formula	space group	system	method	remark	result
Hf0.5Zr0.5O2 in the polar orthorhombic Pca2_1 structure with Sr replacing 3.12% of the cations and O vacancies on 1.56% (compensating) and 1.56% (uncompensated) of the O sites	-	stress-free, one SQS (Zr16Hf15SrO62), homogeneous switching, polar layers become spacers and spacers become polar	PBEsol	not checked against measurements	switching barrier 50.7 meV per formula unit; energy of the reversed state relative to the start, with the dopants left in place 23.2 meV per formula unit; spontaneous polarization (half the charge switched along c) 48.5 μC/cm²
α-cristobalite SiO2(101) surface with 4.9 single silanol groups per nm²	-	band of the C-C stretch of CH bonded to two C and Zr (the lower in wavenumber of 2 such; one mode per cell) at the reacting site after the step O-SiMe3* + ZrCp(NMe2)3 → O-Zr(C5H5)(NMe2)2* + SiMe3(NMe2) (earlier: SiMe3(NMe2) binds at O-H and loses NMe2 as HNMe2), lateral cell size 1.6 nm²	rev-vdW-DF2	the product may have lower forms	mean length of the stretching bonds 1.421 Å
CH2CH2I adsorbed on Rh(111) precovered with 9.9 F per nm²	-	1.01 nm² cell	RPBE//rev-vdW-DF2	the same calculation in rev-vdW-DF2 missed its lab check on clean surfaces	formation energy (against CH4(g), HI(g) and H2(g)) 2.12 eV
exchange reaction CuI(g) + Al(C2H5)3(g) → Cu(C2H5)(g) + Al(C2H5)2I(g)	-	-	collision-limit rate theory on PBE0-D3(BJ)//ωB97X-D3(BJ)	not checked against measurements; no saddle was found, and the real rate may be far lower; the pair may be trapped as a complex	log10 of an upper bound on the rate constant in cm³ molecule⁻¹ s⁻¹ (100 °C, high-pressure limit) -11.2; log10 of an upper bound on the rate constant in cm³ molecule⁻¹ s⁻¹ (200 °C, high-pressure limit) -10.7; log10 of an upper bound on the rate constant in cm³ molecule⁻¹ s⁻¹ (300 °C, high-pressure limit) -10.3; log10 of an upper bound on the rate constant in cm³ molecule⁻¹ s⁻¹ (400 °C, high-pressure limit) -10.1
hydroxylated α-Al2O3(0001) slab bearing 15.3 bridging OH per square nanometer of surface	-	band of the bend of OH bonded to two Al (mixed with the Al-O stretch of OH bonded to two Al; the 3rd highest in wavenumber of 4 such; 2 modes per cell) at the reacting site after the step O-H* + Hf(MeCp)2Me(OMe) → O-Hf(MeCp)2(OMe)* + CH4, lateral cell size 1.4 nm²	PBEsol	such values missed their lab check in r2SCAN+rVV10; the product may have lower forms; less sure, as it couples to atoms that were held	harmonic wavenumber (intensity-weighted mean) 685 cm-1
a shorted capacitor of wurtzite Al0.67Sc0.33N (0001) on Pt(111) and under Au(111)	-	8 cation planes thick, ordered alloy with zigzag chains of the rarer cation, fcc Pt and fcc Au strained to fit the film, abrupt single-domain model, polarized toward the top interface	r2SCAN+rVV10	not checked against measurements	out-of-plane polarization in the film's middle as a share of the bulk's 97 %
the reaction Si3H8* → SiH3SiHSiH3* + H* on Si-terminated NbSi2(10-12) precovered with 7.8 CH3O per nm²	-	1.53 nm² cell	RPBE//rev-vdW-DF2	the surface itself rearranges; the layer rearranges into a higher form than its reference, and a lower one may exist; the barrier may be too low, as DFT didn't follow the whole path	reverse activation barrier from the separately adsorbed products 0.34 eV
Si0.5Ge0.5(100)-(2×1), with one F on each dimer atom	-	etch step (*GeF)(*Si)2SiF + F(g) → (*Si)2SiF2 + *GeF• (F• breaking the Si-Ge dimer bond, from the Si side), at a site where one Si atom starts bonded to F at 1.59, Si at 2.35, Si at 2.36, Ge at 2.47 Å, 1.22 nm² cell	r2SCAN+rVV10	one random arrangement of the alloy	length of the new Si-F bond in the product 1.60 Å
RhF6* → RhF5* + F* step on RhSi(011) with Si termination, MnP prototype, axes b < a < c, and 20.2 Rh per nm² preadsorbed	-	simulation cell of 1.58 nm² in the surface plane	harmonic transition-state theory on rev-vdW-DF2	this method missed its lab check on clean surfaces' barriers; an adsorbed state may be short-lived; may be too fast, as any rise to the separated fragments isn't counted	log10 of the forward rate constant in s⁻¹ (200 °C) 9.6; log10 of the forward rate constant in s⁻¹ (300 °C) 10.1; log10 of the forward rate constant in s⁻¹ (400 °C) 10.5
reaction Ir(cod)(Cp)* → Ir(cyclo[CCH2CH2CHCHCH2CH2CH])(Cp)* + H* on Ir(211) precovered with 7.7 NH per nm²	-	1.82 nm² cell, cod: 1,5-cyclooctadiene	harmonic transition-state theory on r2SCAN+rVV10//rev-vdW-DF2	the same calculation in rev-vdW-DF2 missed its lab check on clean surfaces' barriers; any barrier to entering the layer is left out; may be too fast, as any rise to the separated fragments isn't counted	log10 of the reaction probability per collision from the gas (300 °C, if the layer doesn't block it) -0.9
ordered In0.125Al0.875N	Cm, no. 8	interstitial Mo, chemically ordered alloy	r2SCAN with HSE06 band edges	a lower state may be missing; less sure for a partly filled d or f shell; the host's gap may be too narrow	transition level below conduction band (+1/0) 0.55 eV
amorphous indium gallium oxide with an atomic In:Ga ratio of 1:2	-	Ga atom (bonded to 4 O; 2.59 Å from the defect) at interstitial H (charge -1; as H on metal; nearest metals Ga at 1.6 Å, Ga at 2.2 Å, Ga at 2.6 Å, In at 2.8 Å and Ga at 3.1 Å)	HSE06 on r2SCAN geometries	such values missed their lab check; a learned potential made the glass; usually not the lowest form at this charge	quadrupole coupling C_Q of ⁷¹Ga 20.8 MHz
amorphous oxide with a metal composition of In:Ga:Zn = 1:4:1	-	H atom (neighbours Ga at 1.70 Å (which has 5 O), Ga at 1.77 Å (5 O); nearest O at 2.20 and 2.30 Å) at an O vacancy with one H 3.7 Å away (charge 0; as H on metal; the missing O was bonded to 3 Ga; the metals nearest to the vacant site are Ga at 1.5 Å, Zn at 2.1 Å, Ga at 2.6 Å, Ga at 3.1 Å and In at 4.0 Å)	LAK on r2SCAN geometries	a learned potential made the glass; this form is never the stable one in HSE06	net s spin on the atom (in its PAW sphere) 0.003 electrons
reaction ZrCpCl2* + Al(CH3)2Cl2* → Zr(CH3)CpCl2* + Al(CH3)Cl2* on Al-terminated D023-ZrAl3(110)	-	-	RPBE//rev-vdW-DF2	-	activation barrier from the separately adsorbed reactants 1.80 eV
a single Ge adatom on Ti(0001)	-	-	transition-state theory on RPBE	the same calculation in r2SCAN+rVV10 missed its lab check on barriers; the prefactor is assumed, and may be tenfold off; only a scale, as the barrier is under 3 kT	rate per path of hopping in the easiest direction (400 °C) 1.3e+12 s⁻¹
Ge(100)-(2×1):H with one H per dimer atom	-	etch step (*Ge)GeF3 → *GeF + GeF2(g) (GeF2 leaving; once the site has reacted with 2 HF), periodic slab with a lateral area of 1.28 nm²	HSE06-D3(BJ)//r2SCAN+rVV10	its k-points omit Γ, so the gap may be too wide	computed gap of the thin slab with its surface states (before the step) 1.85 eV; highest occupied level of the slab (before the step, relative to vacuum) -5.68 eV; lowest unoccupied level of the slab (before the step, relative to vacuum) -3.82 eV; computed gap of the thin slab with its surface states (at the transition state) 1.60 eV
amorphous Ga-Zn oxide (Ga:Zn = 1:1)	-	O atom (bonded to 1 Ga and 3 Zn; 2.94 Å from the defect) at interstitial H (charge -1; as a hydroxyl; nearest metals Ga at 2.5 Å, Ga at 2.6 Å, Zn at 2.6 Å, Zn at 2.9 Å and Zn at 3.4 Å)	r²SCAN	not checked against measurements; a learned potential made the glass; metals trap two of the electrons; includes a lasting rearrangement of the glass; without the cell's charged background, about 0.2 eV higher per unit of positive charge; with the core hole its sign may differ	initial-state O 1s binding-energy shift (relative to its element's mean in the defect-free film) 0.36 eV; initial-state O 1s binding-energy shift (relative to the same atom without the defect) 0.16 eV
HfC (hafnium monocarbide)	Fm-3m, no. 225	Sn_i migration	RPBE on r2SCAN geometries	not checked against measurements	migration barrier (in all three dimensions) 3.54 eV; solution energy at the highest saddle (against bulk Sn) 13.26 eV; energy of the true interstitial above the lowest form, where it takes a host atom's site 2.01 eV; migration barrier as a true interstitial, never resting on a host atom's site 1.52 eV
reaction VOCl3(g) + SiH3N(CH3)2(g) → VO(N(CH3)2)Cl2(g) + SiH3Cl(g)	-	-	ωB97X-D3(BJ)	-	V-Cl distance (reacting bond in the first reactant) 2.12 Å; V-Cl Mayer bond order (reacting bond in the first reactant) 1.12; Hirshfeld charge on the V in the first reactant 0.45 e; Si-N distance (reacting bond in the second reactant) 1.72 Å; Si-N Mayer bond order (reacting bond in the second reactant) 1.11; Hirshfeld charge on the Si in the second reactant 0.34 e
wurtzite beryllia	-	migration of the Ti_Be–V_Be pair, path: the lowest for long-range travel within one plane, charge 0	r²SCAN	not checked against measurements	migration barrier 2.38 eV
β-gallium(III) oxide	-	complex formed by substitutional Si on the Ga site and substitutional Zn on the Ga site, charge +1, at a 4-fold site of Ga, C1 symmetry, local vibrational mode: the 2nd highest of 4, mainly a stretch of O-Si	r²SCAN	-	share of the mode's kinetic energy (on an O 1.65 Å from the defect's Si) 0.41; share of the mode's kinetic energy (on the defect's Si) 0.35; share of the mode's kinetic energy (on an O 1.67 Å from the defect's Si) 0.08; share of the mode's kinetic energy (on an O 1.66 Å from the defect's Si) 0.03
alpha-gallium(III) nitride	-	complex formed by substitutional Sn on the Ga site and interstitial H, overall spin moment 0 μB when the defect charge is +2, 1 μB when it is +1, metastable arrangement when it is +2	r²SCAN	one charge is never the lowest (negative U); the pair isn't bound at some charges; such energies were too low in their lab check	vertical photoionization energy (electron release from charge +1) 1.95 eV; vertical emission energy if radiative (hole capture at charge +1) 0.42 eV
Mo	Im-3m	randomly placed Mg atoms on Mo sites, 3.0 per 100 lattice sites	PBEsol	-	density 10.2 g/cm³; volume change from the perfect crystal with as many sites (uncertain by 0.5 points or more) 0.2 %
clean GaP (110)	-	reaction Zn (adatom) + Ga (top layer) → Zn (top layer) + Ga (adatom) (an adatom's exchange into the top layer), 1.25 nm² slab cell	ωB97M-V//r2SCAN+rVV10	not checked against measurements	reaction energy -0.01 eV